Computed values

ScSbSe2Te, 2D sheet
functional: PBEsol
E_vac − E_CBM: 5.23 eV